First-principles data

| Formula | Symmetry | Case | experimental value | Functional | Remark | Result |
|---|---|---|---|---|---|---|
| Ni4CoFe5 | P2/m | - | - | PET-OMat-S (machine-learned potential) | - | average volume per atom 11.2 Å^3/atom |
| Ti2SiGe | C2/m | +1.8% shear strain between [001] and [010] | - | DFT (r2SCAN) | - | nearest-neighbor distance averaged over all atoms 2.608 Å; shortest bond length from Si to its first coordination sphere 2.608 Å; maximum first-shell Si–neighbour separation r_max 2.928 Å |
| AlCu2Ru | F-43m | - | - | LAK | - | enthalpy of formation -0.20 eV atom⁻¹ |
| Sn2ZrHfTe8 | - | 2D slab, biaxially strained in plane by +1.5% | - | DFT (LDA) | - | WF 5.42 eV |
| tetrairon mononitride | Pm-3m | treated as non-magnetic | - | WC | doubtful: it includes the strain energy of another functional's geometry | energy relative to the ferromagnetically initialized state 229.1 meV per Fe atom |
| tetragonal zirconium oxide | - | (001) biaxial strain, ε = +1% | ZrO2 (tetragonal, P42/nmc): smallest direct gap = 5.87 eV (film, nanostructure, 5 nm layers in Al2O3 nanolaminate, Al2O3 absorption subtracted, optical transmission and reflection) | HSE06@PBE | - | theoretical smallest direct gap 6.008 eV |
| Ti7ZrN4 | Cm | (001) biaxial strain, ε = +1% | - | GFN1-xTB (tight binding) | doubtful: it relaxed to a cell whose proportions differ from the given one's by over 8% | E_strain 2.943 meV per atom; half-trace of the in-plane stress tensor (compression negative) 3.176 GPa |
| MoW3O8 | P-6m2 | - | - | r2SCAN+rVV10 | - | effective mass of electrons 0.63 m0 |
| rock-salt CaO | Fm-3m | - | shear modulus = 74 GPa (rock salt, 273 K, Hill average of single-crystal constants, ultrasonic pulse), Young's modulus = 181 GPa (polycrystal, 273 K), C11 = 226.2 GPa (B1, single crystal, 295 K), C12 = 57.7 GPa (lime, single crystal, 298 K), C44 = 83 GPa | rSCAN | - | polycrystalline shear modulus in the Voigt-Reuss-Hill approximation 82.10 GPa; polycrystalline Young's modulus (Hill) 200.2 GPa; single-crystal elastic constant C11 240.0 GPa; single-crystal elastic constant C12 58.10 GPa; single-crystal elastic constant C44 76.68 GPa |
| Al2AsSb | P3m1 | - | - | DFT (PBEsol) | doubtful | nearest-neighbor distance averaged over all atoms 2.521 Å |
| In4N3Cl3 | - | 2D slab | - | DFT (LDA) | - | hole conductivity effective mass (directional harmonic mean) 0.237 m0 |
| AsVSe4 | - | 2D slab | - | hybrid DFT (HSE06) | - | theoretical energy gap 0.00 eV |
| TaNbP2 | P3m1 | - | - | DFT (PBE) | - | enthalpy of formation -0.54 eV atom⁻¹ |
| PdPt4 | C2/m | (001) biaxial strain, ε = +1% | - | EAM (force field) | - | E_strain 2.506 meV per atom; half-trace of the in-plane stress tensor (compression negative) 2.621 GPa |
| Hf2ZrBa3O9 | P4/mmm | lattice fixed to that of Ba3ZrTi2O9 | - | DFT (r2SCAN) | - | theoretical energy gap 4.04 eV |
| TiTa7 | P2/m | - | - | EAM (force field) | - | compression modulus 177 GPa |
| NiFeB2 | Amm2 | +0.75% shear, axes [001] and [010] | - | vdW-DF2 | - | net magnetic moment μ 0.29 μB per atom |
| SiGa | P63mc | - | - | SevenNet-0 (machine-learned potential) | doubtful: it relaxed to a cell whose proportions differ from the given one's by over 8% | enthalpy of formation 0.13 eV atom⁻¹ |
| SnMgSeTe | P-6m2 | - | - | DFT (LDA) | - | DOS within ~0.2 eV of EF 0.572 states/eV per atom |
| MoZrN2 | P-6m2 | - | - | DFT (r2SCAN) | - | mass per unit volume 6.955 g/cm3; nearest-neighbor distance averaged over all atoms 2.102 Å; unit-cell edge length a 3.641 Å; lattice parameter c 4.474 Å; Zr-site bond length averaged over the 4 nearest neighbours 2.136 Å |
| Mg4Si3GeN8 | P1 | - | - | LAK | - | theoretical energy gap 4.78 eV |
| Sn2TiS3Se3 | P3m1 | -2.4% uniaxial deformation along [1-100] | - | PBE+D3(BJ) | doubtful: the cells may differ in a second way, such as a distortion that only some of them made, so their differences needn't come from the stated change | E_strain 4.309 meV per atom |
| TiBiO3 | Pm-3m | - | - | DFT (PBEsol) | - | mass per unit volume 8.372 g/cm3; nearest-neighbor distance averaged over all atoms 2.125 Å; unit-cell edge length a 3.925 Å; Ti-site bond length averaged over the 6 nearest neighbours 1.962 Å |
| wurtzite ZnSe | P63mc | +1% uniaxial strain along [0001], other dimensions held | - | PET-OMAD-S (machine-learned potential) | - | E_strain 0.843 meV per atom; uniaxial stress (tension positive) 1.182 GPa |